{"compound": "alpha-quartz SiO2", "space_group": "P3221, no. 154", "system": "nearest-neighbor C_O–Ga_Si pair, charge 0, spin 1/2, about C1 symmetry, nucleus: C with 1 O at 1.38 Å, 1 Si at 1.83 Å and 1 Ga at 1.89 Å, part of the defect and with the most spin", "method": "HSE06", "¹³C isotropic hyperfine parameter a_iso [MHz]": 95.6, "axial component b of the carbon-13 hyperfine tensor (A∥ = a + 2b) [MHz]": 71.7, "site spin magnetisation (Voronoi-cell integration) [electrons]": 0.759, "spin-up minus spin-down s occupation in the atom's PAW sphere [electrons]": 0.027, "p-projected spin magnetization within the atom's PAW sphere [electrons]": 0.383}
{"compound": "hydroxylated monoclinic ZrO2(-111), with 4.5 bridging OH per nm²", "system": "C atom (in C7H12HfNO; bonded to 3 H and N; one of 2 alike) of the adsorbed product of the step O-Hf(C5H5)(NMe2)2* + H2O → O-Hf(C5H5)(NMe2)(OH)* + HNMe2 (earlier: HfCp(NMe2)3 binds at O-H and loses NMe2 as HNMe2), coverage 0.75 per nm²", "method": "r2SCAN ΔSCF on r2SCAN+rVV10 geometries", "remark": "not checked against measurements; the product may have lower forms", "C 1s core-level shift relative to C bonded to 3 H and one N in gas-phase CpHf(NMe2)3 [eV]": -0.55, "C 1s core-level shift in the initial-state approximation, referenced to C bonded to 3 H and N in gaseous tris(dimethylamido)cyclopentadienylhafnium [eV]": 0.43, "final-state contribution to the C 1s core-level shift relative to C bonded to 3 H and N in gas-phase HfCp(NMe2)3 [eV]": -0.98}
{"compound": "SiMe3(OEt) adsorbed on amorphous Al2O3 with 7.2 OH per nm²", "system": "coverage 0.90 per nm², intact", "method": "HSE06-D3//r2SCAN+rVV10", "remark": "not checked against measurements; one small patch, and a learned potential made the glass; the surface is metastable, as it has a lower form", "Ead (negative values indicate attraction to the surface) [eV]": -1.21}
{"compound": "Hf(NEtMe)4 adsorbed on Ru(0001), with a quarter layer of O in hcp hollows (2×2)", "system": "coverage 0.57 per nm², intact", "method": "rev-vdW-DF2", "remark": "not checked against measurements", "Ead (negative values indicate attraction to the surface) [eV]": -2.24}
{"compound": "germanium dangling bond with three silicon neighbors near the interface between SiO2 and relaxed Si0.75Ge0.25(001)", "system": "0.5 Å into the Si0.75Ge0.25 from interface 2, total charge 0, reaction: Ge• + H2 → Ge-H + H", "method": "HSE06", "remark": "one path at one site in one model; the released atom ends up bonded, not free; this method missed its lab check", "saddle-point energy relative to the neutral dangling bond and H2 at infinite separation [eV]": 1.07, "formation energy of the final state from the neutral dangling bond and gas-phase H2 [eV]": 0.13, "reaction energy for infinitely separated reactants and products [eV]": 1.25}
{"compound": "a shorted capacitor of polar (Pca21) Hf0.5Zr0.5O2 (001) between W(110) electrodes", "system": "8 cation planes thick, ordered alloy, at -2% biaxial strain, bcc W strained to fit the film, abrupt single-domain model, polarization counted from cubic fluorite", "method": "r2SCAN+rVV10", "remark": "this method missed its lab check; includes any change in the interface's bonding", "switching-induced shift of the electron injection barrier (P away from minus toward the electrode) [eV]": -0.24, "ferroelectric modulation of the electron barrier height after scaling to a thick film (polarisation away from minus towards the electrode) [eV]": -0.22, "effective screening length λ_eff [angstrom]": -0.016}
{"compound": "Lu-substituted wurtzite GaN (8.33% cation-site substitution)", "system": "stress-free, one quasi-random Ga44Lu4N48 cell, uniform polarization reversal through the layered hexagonal structure", "method": "LDA", "remark": "the same calculation in r2SCAN+rVV10 missed its lab check; real films switch at far lower fields", "intrinsic coercive field from the maximum slope of the switching path, forward [MV/cm]": 35.9, "intrinsic Ec from the steepest slope of the path (backward) [MV/cm]": 36.0}
{"compound": "the reaction SiBrI2* → SiI2* + Br* on Si-terminated TiSi(210) (axes b < c < a)", "method": "RPBE//rev-vdW-DF2", "remark": "no saddle was found on the path", "top of the proposed energy profile, referenced to the adsorbed reactant [eV]": 0.04}
{"compound": "Cu on the Sc sublattice at the Σ3 (112)[1-10] symmetric tilt GB of Cu3Au-structured Al3Sc", "system": "substituting on the most open Sc site, one solute atom per 1.64 nm²", "method": "r2SCAN", "remark": "not checked against measurements; the solute relaxes over 1 Å off that site", "bulk-to-segregation-site energy difference for the solute, substitutional in bulk Al3Sc as reference (negative = exothermic segregation) [eV]": -1.48}
{"compound": "H-terminated 4H-SiC(000-1)", "system": "reaction SiH4(g) + H* → SiH3* + H2(g) (exchange with a surface group; the molecule's Si atom gives one of its own H atoms to the leaving group, and takes the surface's) at a surface C atom, 0.98 nm² cell", "method": "HSE06-D3(BJ)//r2SCAN+rVV10", "remark": "not checked against measurements; a higher saddle may lie on the way; an unconfirmed saddle", "forward barrier from the adsorbed state [eV]": 2.90, "E(TS) − E(separated reactants) [eV]": 2.65, "reverse activation energy relative to the adsorbed products [eV]": 3.03, "effective barrier with desorption included (largest climb from any state to a later one along the reaction path) [eV]": 2.90}
{"compound": "a 4-atom Ru cluster on bare β-Si3N4(0001)", "system": "lowest form found, unreacted with the surface", "method": "rev-vdW-DF2", "remark": "the same calculation in r2SCAN+rVV10 missed its lab check; an atom lies within the surface; the surface is metastable, as it has a lower form", "ΔE for detaching one adatom to infinite separation on the surface [eV]": 0.06}
{"compound": "O vacancy in amorphous In–Zn–O with a cation ratio In:Zn of 1:1", "system": "162-atom sample no. 5, Fermi level at the conduction band minimum, against ½O2", "method": "HISS", "remark": "a learned potential made the glass; not checked against measurements; the highest saddle's energy is only estimated; corrected for the glass's own relaxation", "formation plus migration energy for long-range diffusion, from the lowest-energy site, charge state +2 [eV]": 3.83}